First-principles data

Q: What does r2SCAN+rVV10 give for a-Si28.1Y8.4O52.7N10.8 (remark: a learned potential made the glass; this method failed its lab check; its conductivities tend to be low)?
A: The Allen-Feldman thermal conductivity (600 K) is 0.989 W/(m K).

Task: estimate the r2SCAN with HSE06's shift result for amorphous germanium-tellurium-selenium (50 at.% Ge, 23 at.% Te and 27 at.% Se) (remark: a learned potential made the glass; this method failed a lab check: Tauc gap, between like materials).
Answer: calculated Tauc gap 0.594 eV

Task: estimate the HSE06 result for P on Al's site in amorphous Zr2Al2O7 (remark: this method missed its lab check; a learned potential made the glass).
Answer: standard deviation over sites of the vertical level above valence band (charge 0 to +1) 0.38 eV and standard deviation over sites of the vertical level above valence band (charge -1 to 0) 0.62 eV

Task: estimate the r2SCAN+rVV10 result for a-Nb27.5Al1.4O71 (remark: a learned potential made the glass).
Answer: mean coordination of the cations 5.379, mean bond length 1.942 Å and formation energy -2.850 eV/atom